Relaxed structures from a DFT study of these cases:
- an O vacancy with added H near the interface of SiO2 on the polar faces of 4H-SiC
- an O vacancy near the interface of SiO2 on the polar faces of 4H-SiC

They can include metastable forms and reference structures, such as a clean host or a free molecule. Learned potentials proposed many of the starting structures, and made any amorphous part.

A periodic cell (C91H9O62Si120, charge +1), relaxed in r2SCAN:
282
Lattice="11.0972 0 0 -0.4268 11.089 0 -0.8096 0.6209 25.9901" pbc="T T T"
C 4.059 4.638 0.515
C 4.925 1.63 0.635
C 3.161 7.624 0.637
C 10.838 0.121 0.737
C 7.939 1.03 0.748
C 1.884 2.385 0.724
C 9.995 3.071 0.712
C 1.024 5.343 0.723
C 6.147 6.863 0.694
C 8.264 9.031 0.69
C 2.307 10.559 0.735
C 7.02 3.886 0.77
C 9.171 6.061 0.826
C 0.174 8.298 0.784
C 5.291 9.814 0.773
Si 3.623 2.896 1.231
Si 2.77 5.862 1.219
Si 0.61 3.607 1.307
Si 5.731 5.13 1.303
Si 7.836 7.334 1.349
Si 4.868 8.089 1.338
Si 1.887 8.826 1.343
Si 7.016 10.316 1.279
Si 1.454 0.666 1.361
Si 6.578 2.171 1.355
Si 8.72 4.307 1.387
Si -0.204 6.586 1.408
Si 9.974 9.508 1.367
Si 4.022 11.042 1.354
Si 9.624 1.368 1.478
C 2.766 5.853 3.143
C 1.463 0.675 3.237
C 6.586 2.153 3.231
C 3.615 2.9 3.151
C 0.614 3.625 3.201
C 8.732 4.357 3.246
C 5.727 5.115 3.193
C 7.873 7.321 3.221
C 4.876 8.076 3.215
C 1.899 8.811 3.223
C 9.995 9.529 3.242
C 7.028 10.314 3.187
C 4.027 11.037 3.229
C 9.599 1.401 3.305
C -0.225 6.578 3.26
Si 3.179 1.181 3.85
Si 5.303 3.39 3.844
Si 2.336 4.13 3.81
Si 4.454 6.347 3.838
Si 1.495 7.078 3.849
Si 6.588 8.575 3.839
Si 6.162 0.43 3.86
Si 0.21 1.91 3.894
Si 8.292 2.635 3.885
Si 10.445 4.85 3.872
Si 7.436 5.596 3.852
Si 9.582 7.81 3.877
Si 3.602 9.31 3.865
Si 0.614 10.034 3.872
Si 8.723 10.758 3.889
C 6.165 0.419 5.747
C 3.18 1.175 5.749
C 5.308 3.384 5.738
C 2.337 4.127 5.719
C 7.441 5.598 5.737
C 4.455 6.347 5.731
C 1.489 7.077 5.739
C 6.589 8.568 5.731
C 0.199 1.906 5.771
C 8.293 2.635 5.76
C 10.442 4.853 5.75
C 9.583 7.811 5.757
C 3.604 9.306 5.754
C 0.618 10.035 5.763
C 8.722 10.762 5.765
Si 1.477 0.675 6.396
Si 9.578 1.401 6.38
Si 6.582 2.14 6.377
Si 3.607 2.895 6.383
Si 0.636 3.633 6.375
Si 8.727 4.364 6.369
Si 5.729 5.113 6.364
Si 2.759 5.846 6.379
Si -0.219 6.581 6.367
Si 7.864 7.33 6.362
Si 4.883 8.071 6.375
Si 1.903 8.803 6.388
Si 10.008 9.537 6.394
Si 7.013 10.282 6.394
Si 4.032 11.029 6.39
C 8.73 4.361 8.243
C 5.726 5.115 8.243
C -0.216 6.585 8.241
C 7.861 7.335 8.234
C 1.475 0.675 8.284
C 9.576 1.396 8.25
C 6.579 2.131 8.256
C 3.61 2.89 8.28
C 0.641 3.632 8.252
C 2.756 5.845 8.275
C 4.885 8.069 8.265
C 1.904 8.801 8.275
C 10.008 9.539 8.275
C 7.013 10.284 8.282
C 4.032 11.025 8.283
Si 6.992 3.861 8.84
Si 9.16 6.117 8.829
Si 7.873 0.922 8.916
Si 4.88 1.656 8.94
Si 1.906 2.405 8.924
Si 10.037 3.11 8.851
Si 4.031 4.612 8.919
Si 1.05 5.35 8.911
Si 6.162 6.835 8.892
Si 3.186 7.569 8.918
Si 0.194 8.304 8.902
Si 8.294 9.05 8.904
Si 5.306 9.788 8.924
Si 2.328 10.527 8.915
Si -0.667 11.27 8.908
C 10.048 3.098 10.712
C 6.983 3.851 10.69
C 9.159 6.121 10.677
C 7.876 0.925 10.825
C 1.904 2.412 10.83
C 4.035 4.612 10.826
C 1.049 5.345 10.821
C 6.164 6.832 10.788
C 3.19 7.57 10.823
C 0.19 8.298 10.791
C 8.293 9.047 10.798
C 5.307 9.787 10.827
C 2.323 10.527 10.803
C -0.671 11.277 10.799
C 4.877 1.653 10.867
Si 8.73 4.357 11.111
Si 1.469 0.677 11.415
Si 5.769 5.095 11.397
Si -0.26 6.563 11.404
Si 7.879 7.301 11.396
Si 1.893 8.801 11.424
Si 10.01 9.545 11.402
Si 7.018 10.281 11.446
Si 9.584 1.428 11.457
Si 6.603 2.166 11.456
Si 3.598 2.903 11.505
Si 0.601 3.624 11.462
Si 2.761 5.846 11.461
Si 4.899 8.062 11.47
Si 4.018 11.001 11.482
C 8.736 4.34 12.835
C 1.473 0.678 13.274
C 5.812 5.08 13.279
C -0.288 6.535 13.306
C 7.898 7.272 13.294
C 1.875 8.797 13.299
C 10.013 9.559 13.273
C 7.018 10.28 13.336
C 9.581 1.453 13.437
C 6.617 2.176 13.39
C 0.562 3.626 13.418
C 2.78 5.859 13.37
C 4.916 8.055 13.414
C 4.015 10.981 13.405
C 3.58 2.92 13.469
Si 7.633 5.439 13.81
Si 8.352 2.879 13.892
Si 10.193 4.794 13.863
Si 4.551 6.298 13.934
Si 1.417 7.074 13.906
Si 9.594 7.816 13.858
Si 0.614 10.044 13.894
Si 8.726 10.779 13.94
Si 6.165 0.426 13.968
Si 3.16 1.146 13.972
Si 0.222 1.874 14.002
Si 5.345 3.411 13.97
Si 6.659 8.527 13.974
Si 3.553 9.216 14.038
Si 2.245 4.194 14.051
C 8.716 4.407 15.16
H 1.256 7.148 15.353
O 9.537 7.949 15.491
O 0.667 10.208 15.542
O 6.047 0.424 15.586
O 2.953 1.025 15.607
O 5.509 3.618 15.606
O 4.788 6.16 15.567
O 6.986 8.566 15.611
O 8.732 10.523 15.576
O 0.422 1.657 15.666
O 1.995 4.47 15.674
O 3.324 8.941 15.658
Si 8.486 9.011 16.141
Si 1.525 0.541 16.229
H 8.696 4.448 16.247
Si 5.185 4.908 16.53
Si 6.214 0.737 17.144
H 10.393 1.723 17.093
Si 2.401 5.126 17.106
O 2.439 6.74 17.105
Si 3.076 8.236 17.112
O 7.439 1.778 17.311
O 3.882 4.563 17.428
O 6.276 5.271 17.667
O 8.757 8.954 17.713
O 4.88 1.444 17.754
O 4.537 8.168 17.791
O 1.206 11.493 17.835
O 6.078 10.398 17.872
O 10.009 1.511 17.957
O 2.085 9.092 18.071
O 1.507 4.581 18.346
Si 8.597 2.129 18.378
O 8.72 3.75 18.54
Si 5.575 9.056 18.634
O 8.947 6.463 18.702
Si 8.384 7.97 18.933
Si 1.473 10.312 18.938
O 6.775 8.053 19.051
Si 4.557 2.203 19.151
O 2.991 2.581 19.289
Si 5.872 5.031 19.257
O 5.484 3.474 19.431
Si 8.688 5.061 19.485
Si 1.885 3.685 19.652
H 4.824 5.927 19.736
O 0.07 9.984 19.674
O 8.145 1.415 19.766
O 4.851 9.54 19.985
O 7.218 5.226 20.149
O 0.52 2.989 20.192
O 2.496 10.66 20.168
O 4.969 1.15 20.301
O 9.043 8.55 20.286
O 9.773 4.859 20.672
Si 4.049 10.751 20.663
Si 10.076 9.668 20.814
O 2.431 4.612 20.907
Si 8.652 1.136 21.264
Si -0.532 3.576 21.279
O 9.241 10.957 21.318
O 9.508 2.448 21.713
O 1.044 6.66 21.765
O -0.274 8.985 22.105
O 7.341 0.907 22.209
Si 1.64 5.199 22.19
O 4.49 10.65 22.224
O 0.375 4.194 22.509
Si 0.214 7.617 22.751
Si 5.6 11.507 23.048
O 9.964 6.701 23.18
O 2.474 5.473 23.556
O 5.223 1.571 23.815
O 8.6 4.382 23.974
O 1.089 7.825 24.098
O 4.106 3.697 24.226
Si 9.072 5.88 24.156
O 2.636 1.552 24.343
O 9.709 2.036 24.285
O 5.065 5.991 24.3
O 3.901 8.169 24.267
O 6.684 8.215 24.285
O 2.297 10.061 24.296
O 8.688 10.375 24.32
O 6.124 10.62 24.287
O -0.021 11.275 24.304
Si 3.668 5.166 24.625
Si 4.077 2.194 24.741
Si 5.291 7.515 24.823
Si 2.406 8.53 24.784
Si 7.294 9.676 24.833
Si 1.48 11.308 24.883
Si 9.612 11.631 24.867
Si 8.71 3.064 25.032
O 7.384 2.102 25.322
O 8.56 6.732 25.353
H 1.029 2.988 25.615
H 0.232 5.999 25.612
H 6.22 4.485 25.665
H -0.644 8.886 25.679
H 4.453 10.442 25.67

A periodic cell (C91H9O62Si120, charge +2, net moment 1 μB), relaxed in r2SCAN:
282
Lattice="11.0972 0 0 -0.4268 11.089 0 -0.8096 0.6209 25.9901" pbc="T T T"
C 4.029 4.63 0.469
C 0.846 5.305 0.486
C 4.911 1.633 0.629
C 3.156 7.628 0.606
C 7.947 1.038 0.709
C 1.864 2.387 0.729
C 6.14 6.857 0.69
C 8.263 9.024 0.694
C 2.304 10.563 0.737
C 10.835 0.1 0.75
C 9.982 3.024 0.817
C 7.006 3.886 0.757
C 9.159 6.068 0.829
C 0.17 8.285 0.798
C 5.287 9.811 0.766
Si 2.682 5.844 1.058
Si 3.606 2.894 1.214
Si 6.577 2.169 1.324
Si 0.577 3.596 1.312
Si 5.709 5.127 1.278
Si 7.831 7.323 1.34
Si 4.865 8.08 1.326
Si 1.882 8.825 1.328
Si 7.017 10.317 1.253
Si 4.019 11.042 1.347
Si 1.442 0.661 1.361
Si 8.701 4.308 1.393
Si -0.248 6.583 1.422
Si 9.966 9.494 1.375
Si 9.606 1.339 1.501
C 3.601 2.897 3.139
C 2.712 5.839 3.054
C 1.452 0.67 3.239
C 6.578 2.146 3.214
C 0.602 3.628 3.204
C 5.705 5.107 3.175
C 7.858 7.314 3.22
C 4.86 8.07 3.202
C 1.89 8.807 3.213
C 7.018 10.309 3.176
C 4.019 11.035 3.224
C 9.582 1.379 3.327
C 8.711 4.352 3.256
C -0.233 6.568 3.268
C 9.984 9.518 3.251
Si 6.154 0.426 3.846
Si 3.168 1.179 3.838
Si 5.29 3.382 3.822
Si 2.319 4.131 3.785
Si 7.414 5.593 3.842
Si 4.418 6.336 3.785
Si 1.482 7.071 3.825
Si 6.574 8.568 3.823
Si 0.194 1.904 3.888
Si 8.277 2.627 3.88
Si 10.426 4.844 3.87
Si 9.565 7.801 3.873
Si 3.59 9.307 3.85
Si 0.602 10.028 3.866
Si 8.707 10.744 3.893
C 6.156 0.414 5.74
C 3.17 1.171 5.742
C 5.297 3.377 5.724
C 2.326 4.126 5.706
C 10.428 4.847 5.75
C 7.424 5.594 5.732
C 4.432 6.339 5.699
C 1.48 7.072 5.725
C 6.575 8.563 5.723
C 3.593 9.303 5.744
C 0.188 1.902 5.768
C 8.28 2.628 5.758
C 9.571 7.803 5.755
C 0.607 10.03 5.76
C 8.709 10.751 5.772
Si 5.711 5.108 6.343
Si 1.468 0.669 6.387
Si 9.567 1.395 6.372
Si 6.57 2.134 6.366
Si 3.597 2.891 6.368
Si 0.626 3.629 6.365
Si 8.713 4.359 6.359
Si 2.747 5.841 6.364
Si -0.228 6.575 6.356
Si 7.851 7.324 6.352
Si 4.869 8.062 6.354
Si 1.895 8.796 6.375
Si 9.999 9.528 6.389
Si 7.001 10.274 6.387
Si 4.024 11.024 6.377
C 9.565 1.393 8.248
C 0.632 3.63 8.247
C 8.718 4.359 8.238
C 5.711 5.114 8.23
C -0.224 6.583 8.235
C 7.849 7.334 8.229
C 1.465 0.673 8.279
C 6.567 2.128 8.25
C 3.599 2.888 8.271
C 2.746 5.843 8.265
C 4.872 8.064 8.252
C 1.894 8.798 8.268
C 9.998 9.536 8.274
C 7 10.28 8.279
C 4.021 11.022 8.276
Si 10.028 3.107 8.847
Si 6.98 3.858 8.83
Si 9.152 6.115 8.821
Si 7.863 0.916 8.912
Si 4.87 1.651 8.933
Si 1.899 2.4 8.919
Si 4.021 4.608 8.911
Si 1.043 5.346 8.905
Si 6.152 6.831 8.883
Si 3.178 7.565 8.91
Si 0.188 8.3 8.897
Si 8.286 9.045 8.901
Si 5.297 9.782 8.917
Si 2.321 10.523 8.91
Si -0.674 11.265 8.905
C 10.04 3.096 10.711
C 6.971 3.852 10.681
C 9.15 6.123 10.671
C 7.866 0.925 10.822
C 1.895 2.412 10.825
C 4.025 4.612 10.818
C 1.04 5.345 10.815
C 6.153 6.833 10.78
C 3.181 7.571 10.816
C 0.181 8.298 10.787
C 8.283 9.048 10.795
C 5.297 9.786 10.823
C 2.315 10.527 10.799
C -0.68 11.277 10.796
C 4.867 1.653 10.862
Si 8.713 4.364 11.106
Si 1.458 0.681 11.416
Si 5.755 5.099 11.394
Si -0.272 6.566 11.403
Si 7.865 7.305 11.395
Si 1.882 8.805 11.424
Si 9.998 9.548 11.404
Si 7.005 10.284 11.449
Si 9.571 1.43 11.462
Si 6.591 2.17 11.454
Si 3.587 2.906 11.505
Si 0.59 3.627 11.464
Si 2.751 5.85 11.459
Si 4.887 8.065 11.47
Si 4.008 11.004 11.486
C 8.734 4.335 12.83
C 1.467 0.679 13.271
C 5.808 5.08 13.271
C -0.294 6.535 13.303
C 7.891 7.271 13.29
C 1.869 8.799 13.296
C 10.006 9.559 13.272
C 7.011 10.281 13.337
C 9.574 1.452 13.437
C 6.61 2.18 13.382
C 0.556 3.627 13.412
C 2.776 5.862 13.363
C 4.91 8.057 13.411
C 4.012 10.984 13.409
C 3.574 2.922 13.466
Si 7.625 5.441 13.811
Si 8.343 2.881 13.894
Si 10.185 4.797 13.864
Si 4.546 6.301 13.935
Si 1.41 7.077 13.907
Si 9.585 7.817 13.861
Si 0.606 10.047 13.898
Si 8.718 10.778 13.948
Si 6.161 0.436 13.98
Si 3.151 1.15 13.978
Si 0.214 1.876 14.006
Si 5.338 3.415 13.972
Si 2.237 4.199 14.049
Si 6.651 8.53 13.98
Si 3.545 9.222 14.042
C 8.705 4.41 15.158
H 1.247 7.153 15.353
O 9.529 7.947 15.491
O 0.657 10.213 15.543
O 6.072 0.469 15.595
O 2.942 1.029 15.608
O 5.509 3.625 15.602
O 4.795 6.164 15.562
O 6.982 8.566 15.612
O 8.727 10.521 15.58
O 0.416 1.661 15.664
O 1.982 4.487 15.66
O 3.314 8.958 15.656
Si 1.515 0.545 16.238
H 8.684 4.453 16.245
Si 8.481 9.008 16.151
Si 5.184 4.912 16.533
H 10.373 1.758 17.093
Si 2.394 5.147 17.091
O 2.445 6.76 17.088
Si 3.076 8.257 17.117
Si 6.223 0.774 17.163
O 7.433 1.83 17.36
O 3.869 4.571 17.411
O 6.27 5.271 17.672
O 8.761 8.947 17.718
O 4.873 1.463 17.754
O 4.543 8.199 17.777
O 1.195 11.494 17.84
O 6.093 10.425 17.869
O 10.007 1.54 17.962
O 2.084 9.103 18.079
O 1.484 4.606 18.315
Si 8.606 2.154 18.427
Si 5.574 9.088 18.632
O 8.756 3.769 18.651
O 8.941 6.482 18.773
Si 8.373 7.994 18.959
Si 1.47 10.321 18.951
Si 4.52 2.222 19.146
O 6.765 8.076 19.053
O 2.941 2.574 19.247
Si 5.838 5.055 19.264
O 5.426 3.506 19.437
Si 1.859 3.701 19.614
Si 8.66 5.094 19.57
H 4.795 5.973 19.707
O 0.064 9.991 19.684
O 8.169 1.407 19.799
O 4.841 9.575 19.972
O 0.464 3.07 20.159
O 7.17 5.245 20.177
O 2.486 10.667 20.186
O 4.935 1.183 20.305
O 9.015 8.6 20.307
Si 4.044 10.777 20.672
O 2.466 4.617 20.846
O 9.715 4.94 20.817
Si 10.073 9.695 20.829
Si 8.667 1.157 21.306
Si -0.538 3.618 21.311
O 9.277 10.991 21.368
O 9.51 2.486 21.742
O 1.113 6.689 21.699
Si 1.708 5.215 22.137
O -0.274 8.967 22.102
O 7.351 0.927 22.236
O 4.508 10.669 22.223
O 0.443 4.227 22.481
H 9.823 6.082 22.666
Si 0.387 7.676 22.726
Si 5.615 11.504 23.073
O -0.852 6.615 23.38
O 2.525 5.509 23.499
O 5.224 1.54 23.867
O 1.225 7.901 24.057
O 4.11 3.69 24.189
O 2.598 1.595 24.346
O 9.794 1.992 24.303
O 9.262 4.476 24.263
O 5.077 5.986 24.296
O 3.983 8.211 24.254
O 6.728 8.194 24.297
O 2.402 10.134 24.308
O 8.712 10.336 24.322
O 6.15 10.6 24.29
O -0.002 11.185 24.32
Si 3.687 5.161 24.591
Si 4.061 2.199 24.738
Si 5.342 7.5 24.817
Si 2.51 8.602 24.78
Si 7.318 9.647 24.833
Si 9.929 5.83 24.932
Si 1.494 11.323 24.887
Si 9.634 11.582 24.878
Si 8.877 3.083 25.082
O 7.485 2.134 25.302
O 8.645 6.731 25.374
H 1.004 2.994 25.62
H 6.244 4.492 25.653
H -0.663 8.871 25.692
H 4.457 10.449 25.664

A periodic cell (C91H9O62Si120, charge +2, net moment 1 μB), relaxed in r2SCAN:
282
Lattice="11.0972 0 0 -0.4268 11.089 0 -0.8096 0.6209 25.9901" pbc="T T T"
C 0.833 5.329 0.443
C 4.026 4.633 0.481
C 4.908 1.637 0.625
C 3.161 7.634 0.614
C 7.938 1.04 0.718
C 1.86 2.392 0.718
C 6.14 6.859 0.694
C 8.257 9.025 0.699
C 2.301 10.564 0.724
C 10.828 0.105 0.752
C 9.971 3.03 0.812
C 7 3.888 0.764
C 0.162 8.291 0.79
C 5.282 9.813 0.767
C 9.138 6.062 0.853
Si 2.68 5.837 1.084
Si 3.601 2.894 1.215
Si 6.571 2.172 1.331
Si 0.569 3.614 1.28
Si 5.708 5.128 1.287
Si 4.875 8.084 1.341
Si 1.87 8.835 1.329
Si 7.015 10.321 1.26
Si 4.015 11.047 1.344
Si 1.435 0.669 1.355
Si 8.695 4.307 1.409
Si -0.257 6.58 1.405
Si 7.828 7.326 1.359
Si 9.959 9.5 1.377
Si 9.602 1.348 1.501
C 3.595 2.9 3.139
C 2.708 5.845 3.06
C 1.448 0.675 3.233
C 6.571 2.149 3.219
C 0.598 3.636 3.187
C 5.701 5.11 3.18
C 7.851 7.32 3.233
C 4.857 8.074 3.209
C 1.884 8.811 3.21
C 7.012 10.312 3.181
C 4.013 11.038 3.221
C 9.577 1.383 3.328
C 8.704 4.351 3.269
C -0.239 6.573 3.26
C 9.978 9.522 3.252
Si 6.149 0.429 3.849
Si 3.163 1.182 3.838
Si 5.285 3.385 3.827
Si 2.311 4.131 3.784
Si 4.416 6.339 3.792
Si 1.471 7.075 3.825
Si 6.572 8.574 3.834
Si 0.19 1.912 3.881
Si 8.272 2.628 3.887
Si 10.422 4.848 3.867
Si 7.41 5.595 3.851
Si 9.562 7.804 3.875
Si 3.584 9.312 3.852
Si 0.596 10.034 3.865
Si 8.704 10.749 3.896
C 6.15 0.417 5.742
C 3.165 1.174 5.742
C 5.292 3.38 5.728
C 2.321 4.129 5.705
C 10.425 4.85 5.749
C 7.419 5.597 5.739
C 4.427 6.342 5.703
C 1.475 7.075 5.724
C 6.57 8.566 5.729
C 3.588 9.306 5.744
C 0.184 1.907 5.765
C 8.275 2.63 5.764
C 9.568 7.806 5.757
C 0.603 10.033 5.759
C 8.705 10.754 5.774
Si 5.707 5.111 6.348
Si 1.463 0.674 6.386
Si 9.563 1.398 6.374
Si 6.565 2.136 6.37
Si 3.592 2.895 6.37
Si 0.621 3.632 6.365
Si 8.709 4.361 6.361
Si 2.741 5.844 6.365
Si -0.232 6.578 6.358
Si 7.847 7.327 6.356
Si 4.863 8.066 6.358
Si 1.889 8.8 6.376
Si 9.994 9.531 6.39
Si 6.996 10.278 6.391
Si 4.018 11.027 6.379
C 0.628 3.632 8.248
C 8.715 4.361 8.24
C 5.707 5.115 8.233
C -0.228 6.584 8.237
C 7.845 7.336 8.232
C 1.461 0.675 8.28
C 9.562 1.395 8.25
C 6.563 2.129 8.253
C 3.594 2.89 8.273
C 2.741 5.845 8.267
C 4.868 8.066 8.255
C 1.89 8.8 8.269
C 9.995 9.538 8.275
C 6.997 10.283 8.282
C 4.017 11.024 8.277
Si 10.025 3.109 8.849
Si 6.976 3.86 8.833
Si 9.149 6.117 8.824
Si 7.86 0.919 8.914
Si 4.866 1.653 8.936
Si 1.895 2.402 8.921
Si 4.017 4.61 8.913
Si 1.039 5.348 8.908
Si 6.149 6.833 8.885
Si 3.174 7.567 8.912
Si 0.185 8.302 8.899
Si 8.283 9.048 8.903
Si 5.293 9.785 8.919
Si 2.316 10.524 8.911
Si -0.677 11.268 8.906
C 10.039 3.097 10.714
C 6.968 3.852 10.684
C 9.148 6.125 10.673
C 7.864 0.926 10.824
C 1.892 2.413 10.827
C 4.022 4.613 10.821
C 1.038 5.346 10.818
C 6.151 6.834 10.782
C 3.178 7.571 10.819
C 0.179 8.299 10.79
C 8.281 9.049 10.797
C 5.294 9.787 10.824
C 2.312 10.528 10.8
C -0.683 11.279 10.798
C 4.864 1.654 10.864
Si 8.709 4.366 11.108
Si 1.455 0.682 11.419
Si 5.752 5.1 11.396
Si -0.275 6.567 11.407
Si 7.863 7.306 11.398
Si 1.879 8.805 11.428
Si 9.996 9.549 11.407
Si 7.003 10.285 11.45
Si 9.569 1.431 11.466
Si 6.588 2.17 11.458
Si 3.584 2.908 11.509
Si 0.588 3.629 11.469
Si 2.747 5.85 11.464
Si 4.884 8.066 11.473
Si 4.004 11.004 11.488
C 8.734 4.333 12.832
C 1.466 0.678 13.274
C 5.807 5.079 13.273
C -0.296 6.535 13.307
C 7.891 7.269 13.292
C 1.868 8.797 13.301
C 10.005 9.559 13.274
C 7.01 10.28 13.336
C 9.574 1.452 13.439
C 6.609 2.177 13.387
C 0.556 3.627 13.418
C 2.774 5.86 13.367
C 4.91 8.056 13.413
C 4.009 10.981 13.408
C 3.572 2.922 13.469
Si 7.623 5.44 13.813
Si 8.341 2.881 13.898
Si 10.183 4.797 13.869
Si 4.544 6.301 13.939
Si 1.408 7.076 13.914
Si 9.584 7.818 13.866
Si 0.605 10.048 13.903
Si 8.716 10.779 13.949
Si 6.157 0.43 13.979
Si 3.151 1.149 13.98
Si 0.214 1.876 14.012
Si 5.336 3.415 13.977
Si 6.651 8.53 13.983
Si 3.545 9.218 14.049
Si 2.236 4.199 14.06
C 8.702 4.412 15.159
H 1.247 7.148 15.36
O 9.529 7.95 15.494
O 0.66 10.213 15.547
O 6.056 0.44 15.592
O 2.947 1.026 15.609
O 5.509 3.626 15.604
O 4.791 6.163 15.563
O 6.983 8.567 15.613
O 8.726 10.523 15.579
O 0.422 1.661 15.669
O 1.984 4.483 15.673
O 3.32 8.943 15.663
Si 1.521 0.544 16.243
H 8.679 4.454 16.245
Si 8.481 9.013 16.155
Si 5.186 4.915 16.537
H 10.402 1.751 17.117
Si 2.397 5.135 17.111
O 2.442 6.75 17.103
Si 3.083 8.244 17.128
Si 6.226 0.746 17.158
O 7.45 1.787 17.328
O 3.877 4.567 17.419
O 6.28 5.283 17.662
O 8.763 8.963 17.721
O 4.887 1.448 17.756
O 4.549 8.178 17.793
O 1.208 11.497 17.844
O 6.092 10.4 17.868
O 10.016 1.513 17.972
O 2.095 9.104 18.083
O 1.501 4.581 18.34
Si 8.609 2.144 18.399
O 8.74 3.765 18.543
Si 5.587 9.065 18.644
O 8.962 6.481 18.711
Si 8.398 7.984 18.952
Si 1.489 10.325 18.956
O 6.788 8.066 19.063
Si 4.565 2.214 19.152
O 2.996 2.586 19.282
Si 5.888 5.043 19.261
O 5.489 3.489 19.418
Si 8.709 5.076 19.496
Si 1.889 3.688 19.648
H 4.84 5.942 19.733
O 0.091 9.999 19.701
O 8.162 1.433 19.788
O 4.862 9.556 19.989
O 7.234 5.232 20.145
O 0.53 3 20.204
O 2.515 10.676 20.18
O 4.985 1.169 20.305
O 9.064 8.573 20.299
O 9.809 4.888 20.667
Si 4.07 10.77 20.673
Si 10.087 9.696 20.832
O 2.463 4.64 20.876
Si 8.671 1.166 21.29
Si -0.517 3.604 21.296
O 9.264 10.984 21.345
O 9.52 2.482 21.735
O 1.097 6.706 21.742
O -0.255 8.996 22.132
O 7.359 0.927 22.231
Si 1.675 5.22 22.159
O 4.514 10.668 22.232
O 0.43 4.218 22.493
Si 0.202 7.601 22.711
Si 5.625 11.515 23.069
O 2.482 5.527 23.541
O -0.876 6.721 23.501
O 5.229 1.558 23.853
O 1.215 7.842 24.13
O 4.086 3.696 24.184
O 9.161 4.466 24.233
O 4.012 8.252 24.25
O 2.317 10.108 24.245
O 2.614 1.579 24.333
O 9.76 2.001 24.306
O 5.049 5.999 24.296
O 6.725 8.207 24.288
O 8.708 10.341 24.326
O 6.149 10.618 24.299
O -0.023 11.218 24.312
Si 3.669 5.163 24.602
Si 4.066 2.203 24.731
Si 9.809 5.86 24.812
H 0.931 7.142 24.768
Si 5.36 7.5 24.822
Si 2.582 8.652 24.824
Si 7.314 9.654 24.835
Si 1.472 11.333 24.874
Si 9.613 11.6 24.879
Si 8.837 3.095 25.075
O 7.456 2.135 25.312
O 8.539 6.694 25.402
H 1.007 2.996 25.609
H 6.243 4.496 25.66
H -0.694 8.894 25.685
H 4.472 10.456 25.663
